1. Ga4SnO8 (No. 12): r²SCAN+rVV10 effective mass of electrons 0.28 m_0
2. thortveitite-type In2Si2O7: r²SCAN (on a learned potential's structures, which DFT didn't relax again where its forces were small, with any size correction from that potential's own relaxations) lowest energy barrier for long-range migration of interstitial H 0.786 eV
3. Zr2InN (P63/mmc): r²SCAN+rVV10 magnetization M 0.00 μB/atom
4. Ca2CoSbO6 (No. 14): r²SCAN+U maximum atomic magnetic moment μ_max 3.03 μ_B, spontaneous magnetization 0.00 T, FM stabilisation energy against the most favourable competing order -20.1 meV per magnetic atom
5. Tb2MgGe2 (No. 127): PBEsol V/N 21.9 Å³/atom
6. Pt3In2 (P63/mmc): r²SCAN G 64 GPa, tensile modulus 166 GPa
7. FeIn12V3O28 (No. 44): r²SCAN formation enthalpy -1.92 eV/atom
8. Al2HfO5 (No. 63), face: (0 1 0): r²SCAN proportion of the equilibrium crystal habit covered by {010} faces 1 %
9. KAg2NbSe4 (No. 40): r²SCAN+rVV10, harmonic lowest zone-center optical phonon frequency from r2SCAN (imaginary modes shown as negative) 14 1/cm, highest zone-centre mode frequency from r²SCAN, neglecting LO–TO splitting 316 1/cm, lowest r2SCAN phonon frequency at zone-boundary points q = G/2 (negative if imaginary) -25 1/cm, largest imaginary phonon frequency (r2SCAN, given as negative, 0 if none) -25 1/cm, ω_max (r2SCAN) 321 1/cm
10. Li2TcF6 (No. 136): r²SCAN+rVV10 (remark: the magnetic order is undecided) magnetization M 0.00 μB/atom
11. V3GeC (No. 63), He at an interstitial site: r²SCAN binding energy of a single interstitial He atom -3.97 eV, relaxation volume of one He interstitial 6.7 Å3, change in total cell magnetisation on addition of one helium atom 0.00 μ_B
12. Pd13Ge2 (11-2) (No. 2): RPBE work function 4.84 eV
13. YRh6As4 (No. 187): r²SCAN G 60 GPa, tensile modulus 163 GPa
14. Y4TlS2 (No. 63): r²SCAN calculated E_gap 0.00 eV
15. NaLa20Ag3S32 (No. 82): r²SCANh V/N 23.8 Å³/atom
16. BaMg3O4 (Pm-3m): r²SCAN G 67 GPa, tensile modulus 167 GPa
17. GaTa3O9 (No. 15): derived from a search for surface states (r²SCAN) semi-local surface gap normalised to the bulk value, Eg,surf/Eg,bulk 89 %
18. Ba3Mn2O8 (No. 166), start: r²SCAN: spin-polarised G0W0 from r²SCAN energy of the lowest unoccupied d state above the CBM (G0W0 from r2SCAN) 0.00 eV
19. spinel Sn3N4 (No. 227): a search for surface states (r²SCAN) (remark: may differ on a face or cut of like energy) calculated surface Eg with a semi-local functional 0.08 eV
20. FeSi-type RuSi: HSE06 HSE06 hole complexity factor 3.0, hole mass mh along the lowest-mass direction with the HSE06 hybrid functional 1.26 m_0, largest eigenvalue of the HSE06 hole effective mass tensor 1.26 m_0, minimum vertical separation between the two highest valence bands near the VBM (HSE06) 0.33 eV, assured valence-band Fermi surface complexity factor Nv*K* from HSE06 3.0, assured HSE06 hole DOS effective mass 2.61 m_0
21. Ag3Sn2Si3P6 (I-43m): r²SCAN formation enthalpy -0.17 eV/atom
22. Ca5Ta4O15 (P-3c1): HSE06 V/N 12.6 Å³/atom
23. NbWO5 (No. 2): r²SCAN V/N 12.3 Å³/atom
24. Ag2Ga2Se3S (No. 5), neutral Ag vacancy, silver-rich environment: r²SCAN+rVV10 formation enthalpy 0.78 eV